Relaxed structures from a DFT study of these cases:
- a Ga vacancy with added 2 H near the interface of pseudomorphic Al0.25Ga0.75N on GaN(0001)
- a Ga vacancy near the interface of pseudomorphic Al0.25Ga0.75N on GaN(0001)

They can include metastable forms and reference structures, such as a clean host or a free molecule. Learned potentials proposed many of the starting structures, and made any amorphous part.

A periodic cell (Al20Ga139H2N160, charge -1), relaxed in r2SCAN:
321
Lattice="12.7344 0 0 0 11.0283 0 0 0 25.7721" pbc="T T T"
N 0 1.84 0.715
N 3.183 1.838 0.669
N 6.367 1.839 0.715
N 9.551 1.837 0.671
N 1.59 4.594 0.715
N 4.776 4.594 0.714
N 7.957 4.594 0.709
N 11.145 4.593 0.716
N 0.001 7.353 0.67
N 3.183 7.354 0.714
N 6.367 7.352 0.663
N 9.55 7.354 0.709
N 1.593 10.108 0.714
N 4.773 10.108 0.713
N 7.96 10.108 0.714
N 11.142 10.108 0.716
Ga 1.597 0.922 1.336
Ga 4.77 0.921 1.334
Ga 7.963 0.921 1.335
Ga 11.137 0.922 1.336
Ga -0.001 3.676 1.348
Ga 3.183 3.67 1.335
Ga 6.368 3.677 1.343
Ga 9.549 3.671 1.333
Ga 1.587 6.436 1.335
Ga 4.781 6.436 1.332
Ga 7.954 6.436 1.33
Ga 11.146 6.437 1.333
Ga 0 9.184 1.336
Ga 3.183 9.19 1.346
Ga 6.367 9.183 1.332
Ga 9.55 9.188 1.344
N 1.593 0.92 3.294
N 4.772 0.92 3.293
N 7.96 0.92 3.293
N 11.14 0.92 3.294
N -0.001 3.676 3.302
N 3.182 3.674 3.293
N 6.366 3.676 3.298
N 9.55 3.674 3.292
N 1.589 6.434 3.293
N 4.776 6.434 3.291
N 7.956 6.434 3.29
N 11.143 6.435 3.292
N -0.001 9.188 3.294
N 3.182 9.19 3.3
N 6.366 9.188 3.291
N 9.55 9.19 3.299
Ga -0.001 1.837 3.93
Ga 3.183 1.838 3.933
Ga 6.366 1.838 3.928
Ga 9.55 1.839 3.932
Ga 1.592 4.596 3.93
Ga 4.774 4.596 3.927
Ga 7.959 4.596 3.927
Ga 11.14 4.596 3.929
Ga -0.001 7.352 3.933
Ga 3.183 7.351 3.928
Ga 6.367 7.352 3.93
Ga 9.55 7.351 3.928
Ga 1.59 10.11 3.93
Ga 4.776 10.11 3.928
Ga 7.957 10.109 3.927
Ga 11.142 10.11 3.929
N -0.001 1.838 5.886
N 3.182 1.838 5.887
N 6.366 1.838 5.883
N 9.55 1.839 5.886
N 1.59 4.596 5.885
N 4.774 4.595 5.883
N 7.958 4.596 5.883
N 11.141 4.596 5.885
N 3.182 7.352 5.884
N 6.366 7.352 5.885
N 9.55 7.352 5.884
N 12.733 7.353 5.887
N 1.59 10.11 5.885
N 4.774 10.11 5.883
N 7.958 10.11 5.883
N 11.142 10.11 5.885
Ga 1.59 0.919 6.525
Ga 4.774 0.919 6.523
Ga 7.957 0.919 6.522
Ga 11.141 0.919 6.524
Ga 3.182 3.677 6.523
Ga 6.366 3.676 6.522
Ga 9.549 3.677 6.523
Ga 12.733 3.677 6.524
Ga 1.591 6.433 6.523
Ga 4.773 6.433 6.521
Ga 7.958 6.433 6.522
Ga 11.141 6.433 6.524
Ga -0.001 9.191 6.524
Ga 3.182 9.191 6.522
Ga 6.366 9.191 6.521
Ga 9.55 9.19 6.522
N 1.589 0.919 8.478
N 4.773 0.92 8.474
N 7.957 0.92 8.473
N 11.141 0.92 8.477
N 3.18 3.676 8.475
N 6.365 3.676 8.476
N 9.549 3.677 8.476
N 12.732 3.677 8.479
N 1.589 6.433 8.476
N 4.772 6.433 8.473
N 7.958 6.433 8.474
N 11.141 6.434 8.476
N -0.001 9.191 8.477
N 3.181 9.191 8.476
N 6.365 9.192 8.473
N 9.55 9.191 8.477
Ga 3.182 1.839 9.117
Ga 6.365 1.837 9.117
Ga 9.548 1.839 9.115
Ga 12.733 1.838 9.119
Ga 1.591 4.597 9.119
Ga 4.772 4.596 9.115
Ga 7.957 4.597 9.117
Ga 11.139 4.597 9.118
Ga 3.182 7.352 9.117
Ga 6.365 7.353 9.113
Ga 9.548 7.352 9.117
Ga 12.733 7.353 9.117
Ga 1.59 10.11 9.12
Ga 4.774 10.11 9.117
Ga 7.956 10.111 9.114
Ga 11.143 10.111 9.118
N 3.181 1.838 11.066
N 6.364 1.834 11.068
N 9.549 1.84 11.065
N 12.733 1.837 11.072
N 1.591 4.598 11.071
N 4.769 4.594 11.063
N 7.957 4.597 11.069
N 11.137 4.598 11.071
N 3.18 7.351 11.066
N 6.364 7.353 11.058
N 9.548 7.352 11.069
N 12.733 7.353 11.066
N 1.589 10.111 11.073
N 4.774 10.111 11.065
N 7.957 10.114 11.063
N 11.145 10.113 11.07
Ga 1.592 0.92 11.717
Ga 4.771 0.917 11.717
Ga 7.957 0.92 11.715
Ga 11.138 0.922 11.715
Ga 3.182 3.675 11.716
Ga 6.36 3.675 11.7
Ga 9.547 3.676 11.714
Ga 12.732 3.679 11.705
Ga 1.59 6.436 11.718
Ga 4.774 6.433 11.713
Ga 7.95 6.437 11.713
Ga 11.142 6.436 11.714
Ga -0.001 9.189 11.716
Ga 3.185 9.189 11.708
Ga 6.366 9.19 11.712
Ga 9.548 9.195 11.7
N 6.36 3.674 13.64
N 12.728 3.679 13.649
N 3.185 9.188 13.649
N 9.55 9.196 13.64
N 1.619 0.937 13.673
N 4.739 0.935 13.67
N 7.988 0.941 13.67
N 11.108 0.941 13.671
N 3.177 3.639 13.67
N 9.544 3.643 13.67
N 4.8 6.443 13.652
N 1.558 6.453 13.671
N 7.924 6.453 13.666
N 11.169 6.455 13.67
N 6.371 9.163 13.652
N 12.733 9.156 13.672
Al 3.182 1.838 14.282
Ga 6.361 1.837 14.291
Al 9.546 1.841 14.281
Ga 12.732 1.841 14.293
Ga 1.589 4.598 14.294
Ga 4.772 4.6 14.295
Ga 7.946 4.606 14.272
Ga 11.135 4.599 14.293
Ga 3.193 7.348 14.307
Al 6.355 7.358 14.315
Ga 9.535 7.356 14.272
Al 12.733 7.353 14.282
Ga 1.596 10.106 14.296
Ga 4.783 10.101 14.307
Ga 7.953 10.108 14.295
Ga 11.141 10.112 14.291
N 6.286 7.398 16.125
N 3.176 1.845 16.173
N 9.548 1.839 16.172
N 6.356 1.862 16.244
N 12.733 1.88 16.247
N 7.91 4.474 16.218
N 1.551 4.58 16.247
N 4.796 4.573 16.245
N 11.166 4.58 16.247
N 12.727 7.354 16.172
N 9.63 7.454 16.218
N 1.622 10.093 16.248
N 7.991 10.099 16.244
N 11.122 10.107 16.245
N 3.163 7.382 16.252
N 4.737 10.106 16.252
H 7.83 5.425 16.598
H 8.765 7.051 16.597
Ga 4.836 6.46 16.844
Ga 6.373 9.123 16.844
Al 3.191 9.183 16.844
Ga 1.598 0.924 16.853
Ga 4.759 0.913 16.855
Ga 7.954 0.919 16.856
Ga 11.137 0.931 16.856
Al 6.324 3.647 16.862
Ga 3.178 3.678 16.854
Ga 9.56 3.66 16.873
Al 12.732 3.68 16.851
Ga 1.586 6.442 16.855
Ga 11.16 6.431 16.873
Ga 0.002 9.184 16.855
Al 9.556 9.24 16.862
N 6.363 3.668 18.744
N 12.732 3.677 18.741
N 3.184 9.189 18.739
N 9.557 9.196 18.744
N 1.623 0.939 18.81
N 4.74 0.938 18.814
N 7.991 0.937 18.812
N 11.111 0.938 18.812
N 3.18 3.638 18.811
N 9.555 3.63 18.815
N 4.808 6.449 18.811
N 1.558 6.453 18.813
N 11.184 6.452 18.816
N 0.002 9.153 18.811
N 6.369 9.153 18.811
N 7.945 6.441 18.901
Ga -0.001 1.846 19.413
Al 3.185 1.839 19.412
Ga 6.367 1.846 19.416
Al 9.548 1.837 19.416
Ga 1.586 4.594 19.413
Ga 4.785 4.6 19.409
Ga 7.955 4.634 19.398
Ga 11.142 4.595 19.417
Al 6.412 7.326 19.375
Ga 9.514 7.334 19.398
Al 0.001 7.352 19.416
Ga 3.196 7.354 19.406
Ga 1.602 10.104 19.411
Ga 4.78 10.097 19.405
Ga 7.96 10.097 19.41
Ga 11.135 10.102 19.418
N 3.182 1.839 21.303
N 9.553 1.833 21.306
N 0.004 7.353 21.306
N 6.354 7.36 21.304
N 0.001 1.877 21.374
N 6.365 1.871 21.377
N 1.558 4.576 21.374
N 4.808 4.574 21.374
N 7.926 4.554 21.389
N 11.176 4.575 21.377
N 3.181 7.39 21.372
N 9.569 7.4 21.389
N 1.625 10.091 21.373
N 4.74 10.092 21.372
N 7.994 10.09 21.375
N 11.114 10.093 21.377
Ga 7.953 6.436 21.928
Ga 1.599 0.923 21.972
Ga 4.768 0.919 21.97
Ga 7.965 0.919 21.972
Ga 11.137 0.923 21.974
Al -0.001 3.678 21.975
Ga 3.186 3.67 21.971
Al 6.369 3.674 21.974
Ga 9.546 3.667 21.974
Ga 1.588 6.438 21.971
Ga 4.786 6.441 21.965
Ga 11.147 6.441 21.974
Ga 0.001 9.182 21.973
Al 3.185 9.188 21.97
Ga 6.365 9.177 21.965
Al 9.553 9.188 21.975
N 1.626 0.938 23.933
N 4.739 0.938 23.933
N 7.994 0.94 23.934
N 11.109 0.939 23.935
N 3.182 3.635 23.933
N 9.554 3.633 23.937
N 0.001 3.675 23.87
N 6.363 3.673 23.873
N 1.557 6.452 23.933
N 4.808 6.452 23.932
N 7.924 6.453 23.918
N 11.181 6.451 23.938
N 0.001 9.149 23.934
N 3.183 9.19 23.868
N 6.367 9.152 23.932
N 9.552 9.195 23.873
Ga 0 1.842 24.531
Al 3.184 1.838 24.539
Ga 6.366 1.842 24.529
Al 9.551 1.838 24.541
Ga 1.588 4.593 24.53
Ga 4.778 4.594 24.528
Ga 7.955 4.598 24.518
Ga 11.146 4.593 24.531
Al 0 7.351 24.541
Ga 3.185 7.355 24.528
Al 6.37 7.35 24.528
Ga 9.546 7.354 24.518
Ga 1.596 10.106 24.53
Ga 4.773 10.106 24.528
Ga 7.962 10.107 24.529
Ga 11.139 10.107 24.531

A periodic cell (Al20Ga139H2N160, charge -1), relaxed in r2SCAN:
321
Lattice="12.7344 0 0 0 11.0283 0 0 0 25.7721" pbc="T T T"
N 0.001 1.839 0.712
N 3.184 1.837 0.667
N 6.368 1.839 0.712
N 9.552 1.837 0.666
N 1.591 4.594 0.712
N 4.777 4.594 0.712
N 7.958 4.594 0.711
N 11.145 4.594 0.711
N 0.001 7.352 0.666
N 3.185 7.354 0.711
N 6.368 7.352 0.666
N 9.552 7.354 0.71
N 1.595 10.108 0.712
N 4.774 10.107 0.711
N 7.961 10.108 0.711
N 11.142 10.108 0.711
Ga 1.597 0.921 1.336
Ga 4.771 0.921 1.336
Ga 7.965 0.921 1.335
Ga 11.138 0.922 1.335
Ga 0 3.676 1.347
Ga 3.184 3.67 1.336
Ga 6.368 3.676 1.347
Ga 9.551 3.67 1.335
Ga 1.587 6.436 1.336
Ga 4.781 6.436 1.336
Ga 7.955 6.435 1.335
Ga 11.148 6.436 1.335
Ga 0.001 9.184 1.335
Ga 3.184 9.19 1.348
Ga 6.368 9.184 1.335
Ga 9.552 9.19 1.347
N 1.593 0.92 3.292
N 4.772 0.92 3.292
N 7.96 0.92 3.291
N 11.14 0.92 3.291
N -0.001 3.676 3.299
N 3.183 3.674 3.292
N 6.366 3.676 3.298
N 9.55 3.674 3.291
N 1.589 6.435 3.292
N 4.776 6.435 3.292
N 7.956 6.435 3.291
N 11.144 6.435 3.291
N -0.001 9.188 3.291
N 3.183 9.19 3.299
N 6.366 9.188 3.291
N 9.55 9.191 3.298
Ga -0.001 1.837 3.931
Ga 3.183 1.838 3.935
Ga 6.367 1.837 3.93
Ga 9.55 1.839 3.934
Ga 1.592 4.596 3.931
Ga 4.774 4.596 3.931
Ga 7.959 4.596 3.93
Ga 11.141 4.596 3.93
Ga -0.001 7.353 3.934
Ga 3.183 7.351 3.931
Ga 6.367 7.353 3.934
Ga 9.55 7.352 3.93
Ga 1.59 10.11 3.931
Ga 4.776 10.11 3.931
Ga 7.958 10.11 3.931
Ga 11.143 10.11 3.931
N 3.181 1.839 5.886
N 6.365 1.839 5.883
N 9.549 1.839 5.885
N 12.732 1.839 5.884
N 1.59 4.596 5.884
N 4.773 4.596 5.884
N 7.958 4.596 5.883
N 11.141 4.596 5.883
N 3.181 7.353 5.885
N 6.365 7.353 5.885
N 9.549 7.353 5.883
N 12.732 7.354 5.885
N 1.589 10.111 5.884
N 4.774 10.111 5.885
N 7.957 10.111 5.884
N 11.141 10.111 5.884
Ga 1.589 0.92 6.527
Ga 4.774 0.92 6.526
Ga 7.957 0.92 6.525
Ga 11.14 0.92 6.527
Ga 3.181 3.678 6.526
Ga 6.366 3.677 6.525
Ga 9.549 3.678 6.526
Ga 12.732 3.677 6.526
Ga 1.589 6.434 6.526
Ga 4.773 6.434 6.526
Ga 7.957 6.434 6.525
Ga 11.14 6.434 6.526
Ga 3.181 9.192 6.525
Ga 6.365 9.192 6.526
Ga 9.549 9.191 6.526
Ga 12.732 9.192 6.526
N 1.588 0.92 8.477
N 4.772 0.922 8.476
N 7.956 0.922 8.474
N 11.139 0.921 8.476
N 3.179 3.678 8.476
N 6.364 3.678 8.476
N 9.548 3.679 8.474
N 12.73 3.678 8.478
N 1.587 6.435 8.476
N 4.772 6.435 8.476
N 7.956 6.435 8.473
N 11.139 6.435 8.474
N 3.179 9.193 8.478
N 6.364 9.193 8.476
N 9.548 9.192 8.476
N 12.73 9.192 8.476
Ga 3.18 1.84 9.119
Ga 6.365 1.839 9.121
Ga 9.547 1.842 9.12
Ga 12.73 1.839 9.122
Ga 1.589 4.597 9.121
Ga 4.772 4.596 9.118
Ga 7.958 4.598 9.122
Ga 11.137 4.598 9.123
Ga 3.179 7.353 9.118
Ga 6.366 7.353 9.119
Ga 9.547 7.353 9.122
Ga 12.729 7.354 9.12
Ga 1.586 10.111 9.122
Ga 4.773 10.113 9.119
Ga 7.956 10.114 9.12
Ga 11.139 10.112 9.123
N 3.179 1.84 11.066
N 6.364 1.839 11.069
N 9.547 1.843 11.065
N 12.73 1.838 11.072
N 1.589 4.598 11.071
N 4.768 4.596 11.066
N 7.958 4.6 11.066
N 11.135 4.6 11.068
N 3.176 7.353 11.068
N 6.364 7.355 11.066
N 9.546 7.352 11.066
N 12.728 7.355 11.066
N 1.583 10.112 11.073
N 4.771 10.115 11.068
N 7.954 10.117 11.067
N 11.14 10.113 11.071
Ga 1.587 0.922 11.718
Ga 4.772 0.925 11.717
Ga 7.958 0.925 11.721
Ga 11.134 0.922 11.721
Ga 3.179 3.677 11.717
Ga 6.368 3.682 11.711
Ga 9.544 3.681 11.728
Ga 12.725 3.68 11.708
Ga 1.581 6.437 11.717
Ga 4.769 6.434 11.706
Ga 7.96 6.433 11.73
Ga 11.134 6.437 11.728
Ga 3.178 9.192 11.705
Ga 6.365 9.196 11.706
Ga 9.546 9.189 11.713
Ga 12.726 9.189 11.722
N 6.36 3.682 13.641
N 12.73 3.678 13.649
N 3.178 9.191 13.649
N 9.543 9.196 13.642
N 1.618 0.937 13.673
N 4.739 0.94 13.671
N 7.986 0.946 13.674
N 11.107 0.941 13.673
N 3.177 3.641 13.672
N 9.547 3.648 13.668
N 1.554 6.452 13.671
N 4.792 6.451 13.657
N 7.919 6.457 13.671
N 11.166 6.452 13.669
N 6.361 9.168 13.658
N 12.727 9.155 13.676
Al 6.36 7.358 14.225
Al 3.179 1.838 14.278
Ga 12.727 1.842 14.294
Ga 6.366 1.853 14.301
Al 9.547 1.853 14.289
Ga 1.585 4.596 14.293
Ga 4.778 4.592 14.289
Ga 11.131 4.603 14.3
Al 12.719 7.349 14.289
Ga 3.176 7.351 14.29
Ga 1.583 10.108 14.294
Ga 4.772 10.113 14.289
Ga 7.963 10.114 14.291
Ga 11.127 10.108 14.303
Ga 7.953 4.612 14.37
Ga 9.533 7.352 14.37
N 6.293 7.396 16.122
N 3.179 1.831 16.172
N 9.566 1.833 16.178
N 0.009 1.883 16.249
N 7.905 4.483 16.243
N 1.563 4.574 16.248
N 4.799 4.566 16.245
N 0.022 7.346 16.177
N 3.192 7.38 16.247
N 9.625 7.456 16.243
N 1.626 10.088 16.249
N 4.743 10.08 16.246
N 7.996 10.103 16.247
N 6.343 1.849 16.254
N 11.176 4.579 16.251
N 11.129 10.121 16.256
H 7.156 6.899 16.368
Ga 1.593 0.92 16.847
Ga 4.763 0.911 16.847
Ga 7.971 0.938 16.84
Ga 11.14 0.936 16.849
Ga 3.182 3.662 16.846
Al 6.392 3.676 16.837
Ga 9.507 3.709 16.831
Al 12.725 3.686 16.844
Ga 1.585 6.435 16.846
Ga 4.775 6.411 16.847
Ga 11.097 6.457 16.831
Al 3.184 9.182 16.842
Ga 6.386 9.205 16.846
Al 9.565 9.172 16.837
Ga 12.726 9.174 16.841
H 8.066 6.372 17.874
N 0.004 3.676 18.742
N 6.36 3.664 18.748
N 3.187 9.184 18.738
N 9.559 9.202 18.748
N 1.627 0.935 18.81
N 4.739 0.929 18.811
N 7.994 0.939 18.809
N 11.118 0.942 18.815
N 3.185 3.633 18.81
N 9.559 3.634 18.814
N 1.568 6.448 18.811
N 4.814 6.447 18.805
N 11.187 6.449 18.813
N 0.005 9.15 18.809
N 6.372 9.15 18.805
N 7.944 6.443 18.892
Ga 0.003 1.847 19.408
Al 3.185 1.834 19.408
Ga 6.366 1.837 19.405
Al 9.556 1.839 19.402
Ga 1.588 4.589 19.407
Ga 4.785 4.583 19.408
Ga 7.957 4.554 19.406
Ga 11.147 4.594 19.401
Al 0.005 7.348 19.402
Ga 3.187 7.354 19.406
Al 6.359 7.358 19.407
Ga 9.587 7.375 19.405
Ga 1.598 10.102 19.405
Ga 4.771 10.101 19.407
Ga 7.974 10.108 19.405
Ga 11.145 10.111 19.405
N 3.186 1.836 21.302
N 9.553 1.835 21.301
N 6.373 7.349 21.297
N 0.007 7.351 21.3
N 0.005 1.875 21.373
N 6.368 1.871 21.372
N 1.562 4.574 21.372
N 4.81 4.574 21.372
N 7.927 4.57 21.374
N 11.179 4.574 21.372
N 3.19 7.388 21.37
N 9.557 7.391 21.374
N 1.63 10.088 21.37
N 4.746 10.085 21.37
N 7.994 10.089 21.371
N 11.116 10.09 21.373
Ga 1.6 0.92 21.969
Ga 4.772 0.919 21.969
Ga 7.968 0.921 21.968
Ga 11.139 0.922 21.968
Al 0.002 3.676 21.971
Ga 3.185 3.667 21.97
Al 6.369 3.672 21.971
Ga 9.555 3.666 21.967
Ga 1.589 6.435 21.968
Ga 4.787 6.434 21.969
Ga 7.961 6.432 21.967
Ga 11.154 6.435 21.967
Ga 0.004 9.181 21.968
Al 3.187 9.187 21.97
Ga 6.373 9.18 21.968
Al 9.555 9.19 21.97
N 1.629 0.937 23.93
N 4.742 0.936 23.93
N 7.996 0.938 23.93
N 11.11 0.939 23.93
N 3.185 3.634 23.931
N 9.553 3.634 23.93
N 0.002 3.675 23.867
N 6.368 3.674 23.867
N 1.56 6.452 23.93
N 4.813 6.452 23.93
N 7.926 6.452 23.928
N 11.181 6.452 23.93
N 0.003 9.149 23.93
N 6.369 9.148 23.929
N 3.186 9.188 23.866
N 9.553 9.19 23.867
Ga 0.002 1.841 24.528
Al 3.185 1.836 24.538
Ga 6.369 1.84 24.529
Al 9.553 1.837 24.538
Ga 1.59 4.592 24.529
Ga 4.781 4.591 24.529
Ga 7.957 4.591 24.527
Ga 11.148 4.592 24.528
Al 0.003 7.351 24.538
Ga 3.186 7.355 24.529
Al 6.37 7.35 24.538
Ga 9.554 7.356 24.527
Ga 1.597 10.106 24.529
Ga 4.774 10.105 24.529
Ga 7.965 10.106 24.528
Ga 11.142 10.107 24.528

A periodic cell (Al20Ga139H2N160, net moment 1 μB), relaxed in r2SCAN:
321
Lattice="12.7344 0 0 0 11.0283 0 0 0 25.7721" pbc="T T T"
N 3.181 1.839 0.668
N 6.365 1.841 0.714
N 9.549 1.839 0.669
N 12.732 1.841 0.714
N 1.588 4.595 0.714
N 4.775 4.595 0.713
N 7.955 4.595 0.712
N 11.142 4.595 0.714
N 3.181 7.355 0.713
N 6.365 7.353 0.666
N 9.548 7.355 0.712
N 12.732 7.353 0.669
N 1.591 10.109 0.714
N 4.771 10.109 0.713
N 7.959 10.109 0.713
N 11.139 10.109 0.714
Ga 1.595 0.923 1.339
Ga 4.768 0.923 1.339
Ga 7.962 0.923 1.339
Ga 11.135 0.923 1.339
Ga 3.181 3.671 1.339
Ga 9.548 3.671 1.339
Ga 1.585 6.437 1.339
Ga 4.779 6.437 1.338
Ga 7.951 6.437 1.338
Ga 11.145 6.437 1.339
Ga 6.365 9.185 1.338
Ga 12.732 9.185 1.339
Ga 6.365 3.677 1.35
Ga 12.732 3.677 1.351
Ga 3.181 9.191 1.35
Ga 9.549 9.191 1.35
N 1.592 0.92 3.294
N 4.772 0.92 3.294
N 7.959 0.92 3.294
N 11.139 0.92 3.295
N 3.182 3.674 3.294
N 6.366 3.676 3.301
N 9.549 3.674 3.294
N 12.733 3.676 3.302
N 1.589 6.435 3.294
N 4.776 6.435 3.293
N 7.956 6.434 3.293
N 11.143 6.435 3.294
N 3.182 9.19 3.301
N 6.366 9.188 3.293
N 9.55 9.19 3.301
N 12.733 9.188 3.295
Ga -0.001 1.837 3.932
Ga 3.183 1.838 3.936
Ga 6.366 1.837 3.932
Ga 9.55 1.838 3.935
Ga 1.592 4.596 3.932
Ga 4.774 4.596 3.932
Ga 7.958 4.596 3.932
Ga 11.14 4.596 3.932
Ga -0.001 7.352 3.936
Ga 3.183 7.351 3.932
Ga 6.366 7.352 3.935
Ga 9.55 7.351 3.932
Ga 1.59 10.11 3.932
Ga 4.775 10.11 3.932
Ga 7.957 10.11 3.932
Ga 11.142 10.11 3.932
N 0 1.837 5.887
N 3.183 1.838 5.889
N 6.367 1.837 5.887
N 9.551 1.838 5.889
N 1.592 4.595 5.887
N 4.775 4.595 5.887
N 7.959 4.595 5.887
N 11.142 4.595 5.887
N 0 7.352 5.889
N 3.184 7.352 5.886
N 6.367 7.352 5.888
N 9.551 7.352 5.887
N 1.592 10.109 5.887
N 4.776 10.109 5.886
N 7.959 10.109 5.886
N 11.143 10.109 5.887
Ga 1.591 0.918 6.525
Ga 4.775 0.918 6.525
Ga 7.958 0.918 6.524
Ga 11.143 0.919 6.524
Ga 0 3.676 6.524
Ga 3.183 3.676 6.524
Ga 6.367 3.676 6.524
Ga 9.55 3.676 6.524
Ga 1.593 6.433 6.525
Ga 4.775 6.433 6.524
Ga 7.959 6.433 6.525
Ga 11.142 6.433 6.525
Ga 0 9.19 6.524
Ga 3.184 9.19 6.525
Ga 6.367 9.19 6.524
Ga 9.55 9.19 6.524
N 1.592 0.918 8.479
N 4.776 0.917 8.478
N 7.959 0.918 8.477
N 11.144 0.918 8.478
N 0.001 3.675 8.48
N 3.184 3.675 8.478
N 6.367 3.675 8.481
N 9.551 3.676 8.479
N 1.594 6.432 8.478
N 4.776 6.432 8.477
N 7.96 6.432 8.479
N 11.143 6.433 8.479
N 0.002 9.19 8.478
N 3.185 9.189 8.481
N 6.368 9.189 8.477
N 9.552 9.19 8.481
Ga 0.001 1.836 9.116
Ga 3.185 1.837 9.115
Ga 6.367 1.835 9.116
Ga 9.551 1.836 9.113
Ga 1.594 4.595 9.117
Ga 4.774 4.596 9.116
Ga 7.96 4.595 9.117
Ga 11.143 4.595 9.115
Ga 3.186 7.35 9.118
Ga 0.002 7.352 9.114
Ga 6.368 7.351 9.115
Ga 9.551 7.35 9.117
Ga 1.593 10.109 9.117
Ga 4.778 10.108 9.118
Ga 7.957 10.109 9.116
Ga 11.146 10.109 9.115
N 0.002 1.835 11.072
N 3.185 1.836 11.067
N 6.367 1.831 11.07
N 9.552 1.836 11.065
N 1.596 4.596 11.072
N 4.773 4.596 11.07
N 7.961 4.595 11.073
N 11.142 4.595 11.07
N 3.188 7.347 11.073
N 9.553 7.349 11.073
N 0.004 7.352 11.066
N 6.37 7.35 11.065
N 1.593 10.109 11.073
N 4.781 10.107 11.072
N 7.957 10.11 11.07
N 11.149 10.111 11.07
Ga 1.596 0.918 11.711
Ga 4.774 0.915 11.713
Ga 7.96 0.918 11.71
Ga 11.143 0.92 11.709
Ga 0.002 3.676 11.699
Ga 3.185 3.673 11.712
Ga 6.363 3.672 11.695
Ga 9.553 3.672 11.706
Ga 1.595 6.434 11.713
Ga 4.782 6.433 11.718
Ga 7.956 6.434 11.712
Ga 11.149 6.433 11.706
Ga 0.004 9.188 11.71
Ga 3.188 9.187 11.704
Ga 6.37 9.184 11.718
Ga 9.553 9.194 11.694
N 0 3.677 13.647
N 6.362 3.669 13.64
N 3.188 9.186 13.65
N 9.555 9.196 13.64
N 1.623 0.935 13.671
N 4.743 0.93 13.671
N 7.991 0.936 13.67
N 11.113 0.939 13.669
N 3.183 3.638 13.671
N 9.552 3.637 13.667
N 4.815 6.446 13.671
N 7.937 6.446 13.676
N 1.566 6.451 13.671
N 11.179 6.451 13.667
N 6.375 9.148 13.672
N 0.003 9.154 13.671
Ga 0.003 1.839 14.285
Al 3.185 1.836 14.276
Ga 6.363 1.831 14.284
Al 9.551 1.835 14.272
Ga 1.593 4.596 14.287
Ga 4.775 4.595 14.29
Ga 7.954 4.591 14.255
Ga 11.143 4.595 14.281
Ga 3.195 7.348 14.297
Al 6.379 7.345 14.324
Al 0.007 7.352 14.273
Ga 9.554 7.356 14.255
Ga 1.599 10.106 14.288
Ga 4.783 10.099 14.297
Ga 7.958 10.107 14.289
Ga 11.148 10.112 14.282
N 3.178 1.841 16.17
N 9.549 1.839 16.168
N 0.001 1.88 16.242
N 6.356 1.857 16.241
N 7.909 4.47 16.214
N 1.554 4.58 16.243
N 4.796 4.572 16.246
N 11.169 4.58 16.242
N 3.174 7.382 16.25
N 6.322 7.377 16.174
N 12.732 7.354 16.168
N 9.636 7.457 16.214
N 1.625 10.092 16.245
N 4.742 10.095 16.25
N 7.992 10.099 16.245
N 11.125 10.108 16.241
H 7.817 5.436 16.536
H 8.752 7.054 16.536
Ga 1.597 0.922 16.847
Ga 4.758 0.91 16.848
Ga 7.957 0.922 16.848
Ga 11.142 0.933 16.846
Al 0.001 3.678 16.843
Ga 3.175 3.672 16.848
Ga 1.589 6.439 16.848
Ga 4.816 6.447 16.847
Ga 6.375 9.145 16.846
Ga 0.005 9.186 16.848
Al 3.189 9.184 16.842
Al 9.561 9.247 16.85
Al 6.319 3.64 16.851
Ga 9.567 3.657 16.856
Ga 11.169 6.428 16.856
N 6.355 3.67 18.736
N 12.728 3.679 18.736
N 3.178 9.191 18.737
N 9.551 9.203 18.736
N 1.62 0.94 18.806
N 4.734 0.942 18.807
N 7.988 0.941 18.807
N 11.108 0.942 18.805
N 3.176 3.639 18.807
N 9.551 3.635 18.805
N 1.551 6.452 18.806
N 4.792 6.45 18.812
N 11.178 6.453 18.805
N 6.36 9.166 18.812
N 12.732 9.154 18.806
N 7.925 6.452 19.009
Al 3.178 1.841 19.41
Ga 6.359 1.838 19.414
Al 9.549 1.834 19.411
Ga 12.733 1.848 19.411
Ga 1.581 4.594 19.411
Ga 4.771 4.597 19.413
Ga 7.946 4.561 19.408
Ga 11.146 4.593 19.416
Al 0.002 7.356 19.412
Ga 3.175 7.359 19.409
Al 6.329 7.373 19.398
Ga 9.574 7.379 19.408
Ga 1.596 10.108 19.41
Ga 4.762 10.111 19.409
Ga 7.956 10.108 19.413
Ga 11.141 10.114 19.414
N 3.178 1.84 21.3
N 9.548 1.839 21.299
N 6.354 7.359 21.301
N 12.731 7.354 21.3
N 6.362 1.876 21.371
N 12.731 1.879 21.369
N 1.554 4.578 21.37
N 4.803 4.576 21.371
N 7.922 4.57 21.372
N 11.172 4.578 21.37
N 3.176 7.392 21.37
N 9.553 7.396 21.372
N 1.62 10.093 21.369
N 4.736 10.094 21.37
N 7.989 10.094 21.371
N 11.108 10.094 21.37
Ga 1.595 0.924 21.974
Ga 4.762 0.924 21.975
Ga 7.962 0.925 21.975
Ga 11.134 0.926 21.976
Ga 3.178 3.67 21.974
Al 6.358 3.674 21.976
Ga 9.55 3.668 21.977
Al 12.732 3.678 21.976
Ga 1.581 6.439 21.975
Ga 4.773 6.437 21.973
Ga 7.945 6.441 21.962
Ga 11.149 6.438 21.977
Al 3.179 9.192 21.974
Ga 6.361 9.189 21.973
Al 9.548 9.198 21.976
Ga 12.732 9.185 21.975
N 1.623 0.941 23.93
N 4.737 0.941 23.931
N 7.991 0.941 23.931
N 11.105 0.941 23.931
N 3.179 3.637 23.931
N 9.548 3.637 23.931
N 6.363 3.677 23.867
N 12.731 3.677 23.868
N 1.553 6.454 23.931
N 4.806 6.454 23.93
N 7.921 6.455 23.923
N 11.174 6.455 23.931
N 3.18 9.192 23.867
N 6.364 9.152 23.93
N 9.548 9.192 23.867
N 12.731 9.151 23.93
Al 3.18 1.839 24.543
Ga 6.364 1.843 24.534
Al 9.548 1.839 24.543
Ga 12.732 1.844 24.534
Ga 1.585 4.594 24.534
Ga 4.775 4.594 24.533
Ga 7.952 4.596 24.531
Ga 11.144 4.594 24.535
Ga 3.18 7.358 24.533
Al 6.364 7.353 24.539
Ga 9.546 7.357 24.531
Al 12.732 7.354 24.543
Ga 1.593 10.108 24.534
Ga 4.768 10.108 24.533
Ga 7.959 10.109 24.534
Ga 11.136 10.108 24.534
